First-principles data

| crystal | space group | case | functional | result |
|---|---|---|---|---|
| monoclinic MgZnO2 | Cm | +1.5% isotropic strain within the (001) plane | rigid-ion Morse (force field) | mean atomic volume 12.0 Å³/atom |
| orthorhombic Pb3F5Br | Cmc21 | at p = 4.5 GPa | rSCAN | directional harmonic mean hole mass ⟨1/mh*⟩⁻¹ 3.344 mₑ |
| Ta3NbN4O4 | Cm | -2% biaxial strain in the (100) plane | PBEsol | electron band mass 0.82 mₑ |
| FeCoB2 | P21/m | - | SevenNet-l3i5 (machine-learned potential) | lowest zone-center optical phonon frequency (negative if imaginary) 164.2 cm^-1 |
| pyrite-type RuS2 | - | at p = 6 GPa | r²SCAN | directional harmonic mean hole mass ⟨1/mh*⟩⁻¹ 0.939 mₑ |
| VMoS3Se | P3m1 | - | LDA | E_f -1.07 eV per atom |
| orthorhombic W2MoSi6 | C222 | -3% isotropic strain within the (010) plane | PET-OMAD-S (machine-learned potential) | mean atomic volume 12.7 Å³/atom |
| monoclinic Sc5Al2N7 | C2/m | - | PBE | directional harmonic mean hole mass ⟨1/mh*⟩⁻¹ 0.403 mₑ |